Computed values

r²SCAN run on hexagonal AlCaSi in P6_3/mmc, No. 194, face: (0 0 1) finished: (001) surface energy (lowest-energy termination) = 0.82 J/m2, electron work function ϕ of the (001) facet in its energetically favoured termination = 2.91 eV